At the PBEsol level, GaAuHf4 (I422) shows a lowest optical phonon frequency at Γ (imaginary shown as negative) of 72.97 1/cm.